Simulation summary

## interstitial hydrogen near the Si(001)/SiO₂ interface (model 2), 1.2 Å into the Si from interface 1, bonded to 2 Si at charge +1, bonded to 1 O at charge -1
HSE06 hybrid DFT results
remark: one site in one model; this method missed its lab check
ε(+1/0) − E_VBM, Si: 0.56 eV
thermodynamic transition level (+1/0), energy below the conduction band minimum of Si: 0.57 eV
E(+1/0) − E_V, with E_V of amorphous SiO₂: 4.32 eV
trap depth below the conduction band of amorphous SiO₂, +1/0 transition: 3.15 eV

## vacant O site near the interface of the HfO₂/SiO₂ stack on the (001) face of Si, a-SiO₂, 2.3 Å from interface 3, the 2nd SiO₂/HfO₂ interface, site with 2 Si neighbours
TASK results
remark: one site in one model; one charge is only metastable; includes a wider rearrangement of the stack; not converged with the cell's size; the same calculation in HSE06 missed its lab check
ε(+2/0) − E_VBM, Si: -0.64 eV